With r2SCAN with the gap of HSE06, with independent particles, we obtain for HfGeBr6 (R3) (gap: HSE06, wavelength: 201, period: 104, width: 31, height: 156) a thin-film refractive index (n) at λ = 201 nm of 2.16 and an Im(ñ) of the film at 201 nm of 1.21.
With r2SCAN+rVV10, we obtain for ZrY4N5 (I4/m, No. 87) a smallest eigenvalue of the plasma frequency tensor of 3.96 eV, a median-to-maximum ratio of the plasma frequencies along the three principal axes of 0.93, a total solar absorptance of a smooth, flat surface of 57 %, a luminous transmittance in daylight (10 nm film) of 88 %, a −ε1/ε2 at 1064 nm of 3.86 and a R at 1064 nm of 85 %.
With AMSET without the carriers' screening of phonons (r2SCAN's bands fitted to HSE06's, with spin-orbit coupling), we obtain for HgCuAgSiTe4 (I-4, No. 82) (temperature: 600, bands: hse06, carriers: holes, doping: 19) a thermoelectric power from AMSET for 10¹⁹ holes/cm³ at 600 K of 354 uV/K, a peak thermoelectric power factor (PF) for holes calculated with AMSET at 600 K of 16.8 μW/(cm K²), a peak thermoelectric power factor (PF) for holes along the most favorable axis calculated with AMSET at 600 K of 17.1 μW/(cm K²), a p-type power factor anisotropy at 600 K (AMSET, best-axis peak over worst-axis value at the same doping) of 1.1 and a ZT_max (p-type, T = 600 K, κph assumed) of 0.64.
With DFT-HSE06, we obtain for GaSnNbO6 (Pna21) an E_form of -2.1 eV per atom.